formula, symmetry, case, functional, calculated energy gap [eV]
Al2As2InSb, Cm, -, HSE, 1.52
Cu2ZnGeTe3Se, Cm, P1 order with 50% unlike pairs, HSE, 0.38
CdPbSe2, Pmmn, -, r²SCAN+rVV10, 0.49
Ba2O4Si, P2_1/m, -1.2% biaxial strain in the (100) plane, GGA-PBEsol, 4.61
C6H10F6N2Si, P2/c, at 8 GPa, HSE06+D3, 4.97
NbS3Te3W2, Cm, -1.2% biaxial strain in the (100) plane, HSE06+D3(BJ), 0.00
δ-O5PV, -, -1% uniaxial strain along [001], r²SCAN, 2.12
BiScZr, I4/mmm, -, DFT-LDA, 0.00